At the DFT-r2SCAN level, MgZnO2 in space group Pmc2₁ doped to 2.6×10²¹ cm⁻³ with Nb on the Zn sublattice (12.5% of sites) (ordered alloy, periodic neutral dopants, undoped r2SCAN lattice parameters, site sym. m, w/o SOC) (remark: not checked against measurements; the host is distorted throughout the cell; another form is close in energy, and other methods may prefer it) shows a magnetic moment per dopant of 1 μB, a magnetic moment on Nb of 0.78 μB and a magnetic moment on Nb's neighbors of 0.03 μB.
At the LAK on r²SCAN geometries level, α-Ga2O3 (R-3c) with Ce at 6.25% of the Ga positions and a dopant density of 2.6 × 10²¹ /cm³ (without spin-orbit coupling, periodic arrangement of neutral dopant atoms, undoped bulk r2SCAN cell dimensions) (remark: not checked against measurements; dopant states pin the Fermi level, so the carrier count is an estimate) shows a magnetic moment per dopant of 0.94 μB, a magnetic moment on Ce of 0.93 μB and a magnetic moment on Ce's neighbors of -0.03 μB.
According to TASK on r²SCAN geometries, ZnTe (F-43m) with In on 1.56% of the Zn sites (2.8×10²⁰ cm⁻³) (periodic array of neutral dopants, at the undoped r2SCAN+rVV10 lattice, no spin-orbit coupling) (remark: not checked against measurements) has a magnetic moment per dopant of 1 μB, a magnetic moment on In of 0.18 μB and a magnetic moment on In's neighbors of 0.42 μB.
According to TASK on r²SCAN geometries, bulk GaSb (F-43m) in which 3.12% of the gallium sites are occupied by lead (impurity density 5.5×10²⁰ cm⁻³) (neutral dopant repeated periodically, cell clamped at the dopant-free r2SCAN+rVV10 lattice, SO coupling ignored) (remark: not checked against measurements; its carriers are neither clearly free nor bound) has a magnetic moment per dopant of 0.42 μB, a magnetic moment on Pb of 0.05 μB and a magnetic moment on Pb's neighbors of 0.23 μB.
At the HSE06 on r²SCAN geometries level, InAlP2 (P-4m2) with O on 6.25% of the P sites (1.4×10²¹ cm⁻³) (ordered alloy, periodic array of neutral dopants, at the undoped r2SCAN lattice, no spin-orbit coupling) (remark: not checked against measurements) shows a magnetic moment per dopant of 1 μB, a magnetic moment on O of 0.07 μB and a magnetic moment on O's neighbors of 0.24 μB.
At the DFT-r2SCAN level, Si3Ge (P-4m2) with Te on 0.521% of the Si sites (1.9×10²⁰ cm⁻³) (ordered alloy, periodic array of neutral dopants, site beside 2 Si and 2 Ge, at the undoped r2SCAN lattice, site symmetry mm2, no spin-orbit coupling) (remark: not checked against measurements; another form is close in energy, and other methods may prefer it) shows a magnetic moment per dopant of 0.14 μB, a magnetic moment on Te of 0.00 μB and a magnetic moment on Te's neighbors of 0.03 μB.
At the TASK on r²SCAN geometries level, Ga-substituted ZnSe (F-43m, Zn-site dopant fraction 6.25%, dopant concentration 1.4×10²¹ cm⁻³) (without spin-orbit coupling, periodic arrangement of neutral dopant atoms, undoped bulk r2SCAN cell dimensions) (remark: not checked against measurements; its carriers are neither clearly free nor bound) shows a magnetic moment per dopant of 1 μB, a magnetic moment on Ga of 0.36 μB and a magnetic moment on Ga's neighbors of 0.31 μB.
At the HSE06 on r²SCAN geometries level, 4H-SiC (P63mc) with Cd on 1.56% of the C sites (7.6×10²⁰ cm⁻³) (periodic array of neutral dopants, site beside 4 Si (hexagonal), at the undoped r2SCAN lattice, site symmetry 3m, no spin-orbit coupling) (remark: not checked against measurements) shows a magnetic moment per dopant of 2 μB, a magnetic moment on Cd of 0.41 μB and a magnetic moment on Cd's neighbors of 0.44 μB.
According to DFT-r2SCAN, Mg-substituted SiGe (F-43m, Ge-site dopant fraction 6.25%, dopant concentration 1.5×10²¹ cm⁻³) (chemically ordered alloy, ordered neutral dopants, lattice constants fixed at pristine r2SCAN values, dopant site symmetry -43m) (remark: not checked against measurements; the moment in the relaxation may come from a coarse k-mesh) has a magnetic moment per dopant of 0.89 μB.
At the DFT-r2SCAN level, Pb-substituted InAs (F-43m, In-site dopant fraction 6.25%, dopant concentration 1.1×10²¹ cm⁻³) (neutral dopant repeated periodically, cell clamped at the dopant-free r2SCAN+rVV10 lattice, SO coupling ignored) (remark: not checked against measurements; its carriers are neither clearly free nor bound) shows a magnetic moment per dopant of 0.52 μB, a magnetic moment on Pb of 0.06 μB and a magnetic moment on Pb's neighbors of 0.19 μB.
According to TASK on r²SCAN geometries, Re-substituted InGaZnO4 (R3m, 11.1% of the Zn sublattice, 1.4×10²¹ cm⁻³) (Ga/Zn layered crystal (distinct Ga and Zn layers), neutral dopant superlattice, pristine r2SCAN lattice constants, dopant site symmetry 1, without spin-orbit coupling) (remark: not checked against measurements; another form is close in energy, and other methods may prefer it) has a magnetic moment per dopant of 3.98 μB, a magnetic moment on Re of 3.13 μB and a magnetic moment on Re's neighbors of 0.28 μB.
At the TASK on r²SCAN geometries level, N-substituted diamond (Fd-3m, N/(N+C) = 3.12%, N content 5.5×10²¹ cm⁻³) (periodic impurity array (q = 0), undoped r2SCAN latt. params., site sym. 3m, w/o SOC) (remark: not checked against measurements) shows a magnetic moment per dopant of 1 μB, a magnetic moment on N of 0.18 μB and a magnetic moment on N's neighbors of 0.43 μB.
At the TASK on r²SCAN geometries level, Ce-substituted InGaZnO4 (R3m, 11.1% of the Zn sublattice, 1.4×10²¹ cm⁻³) (crystalline, separate Ga and Zn layers, periodic dopants (q = 0), undoped r2SCAN cell, w/o SOC) (remark: not checked against measurements) shows a magnetic moment per dopant of 0.94 μB, a magnetic moment on Ce of 0.88 μB and a magnetic moment on Ce's neighbors of -0.04 μB.
At the HSE06 on r²SCAN geometries level, α-Ga2O3 (R-3c) with Ce at 3.12% of the Ga positions and a dopant density of 1.3 × 10²¹ /cm³ (without spin-orbit coupling, periodic arrangement of neutral dopant atoms, undoped bulk r2SCAN cell dimensions) (remark: not checked against measurements) shows a magnetic moment per dopant of 1 μB, a magnetic moment on Ce of 0.93 μB and a magnetic moment on Ce's neighbors of -0.02 μB.
At the LAK on r²SCAN geometries level, P-4m2 InAlP2 doped with 1.4×10²¹ cm⁻³ Ge (12.5% of the Al sites) (ordered alloy, neutral dopants in a periodic supercell, undoped r2SCAN lattice parameters, without SOC) (remark: not checked against measurements) shows a magnetic moment per dopant of 0.99 μB, a magnetic moment on Ge of 0.20 μB and a magnetic moment on Ge's neighbors of 0.31 μB.
According to HSE06 on r²SCAN geometries, Se-substituted InGaZnO4 (R3m, 11.1% of the Ga sublattice, 1.4×10²¹ cm⁻³) (crystal with separate Ga and Zn layers, neutral dopants in a periodic supercell, undoped r2SCAN lattice parameters, Cs site symmetry, without SOC) (remark: not checked against measurements; another form is close in energy, and other methods may prefer it) has a magnetic moment per dopant of 1 μB, a magnetic moment on Se of 0.45 μB and a magnetic moment on Se's neighbors of 0.26 μB.
According to DFT-r2SCAN, Ge-substituted AlAs (F-43m, Al-site dopant fraction 6.25%, dopant concentration 1.4×10²¹ cm⁻³) (without spin-orbit coupling, periodic arrangement of neutral dopant atoms, undoped bulk r2SCAN cell dimensions) (remark: not checked against measurements; its carriers are neither clearly free nor bound) has a magnetic moment per dopant of 0.74 μB, a magnetic moment on Ge of 0.12 μB and a magnetic moment on Ge's neighbors of 0.19 μB.
At the TASK on r²SCAN geometries level, β-Ga2O3 (C2/m) with Ta on 8.33% of the Ga sites (3.2×10²¹ cm⁻³) (periodic array of neutral dopants, site beside 6 O, at the undoped r2SCAN lattice, site symmetry m, no spin-orbit coupling) (remark: not checked against measurements; dopant states pin the Fermi level, so the carrier count is an estimate) shows a magnetic moment per dopant of 1.61 μB, a magnetic moment on Ta of 1.18 μB and a magnetic moment on Ta's neighbors of -0.09 μB.
At the TASK on r²SCAN geometries level, bulk InAs (F-43m) in which 3.12% of the indium sites are occupied by hafnium (impurity density 5.6×10²⁰ cm⁻³) (neutral dopant repeated periodically, cell clamped at the dopant-free r2SCAN+rVV10 lattice, SO coupling ignored) (remark: not checked against measurements; dopant states pin the Fermi level, so the carrier count is an estimate) shows a magnetic moment per dopant of 0.63 μB, a magnetic moment on Hf of 0.36 μB and a magnetic moment on Hf's neighbors of -0.06 μB.